DFT results

| crystal | system | method | result |
|---|---|---|---|
| gaseous RuH4⁺ | doublet, rearranged, cation of: ruthenium tetrahydride | ωB97X-D3(BJ) | shortest d(Ru–H) 1.645 Å |
| gaseous RuH2(PF3)3 | name: dihydridotris(trifluorophosphine)ruthenium | ωB97X-D3(BJ) | minimum Ru–H distance between central atom and ligand 1.549 Å; longest centre–ligand distance r_max(Ru–H) 1.647 Å; minimum Ru–P distance between central atom and ligand 2.201 Å; longest centre–ligand distance r_max(Ru–P) 2.211 Å; H–Ru–H valence angle 90 °; smallest H–Ru–P bond angle 79 ° |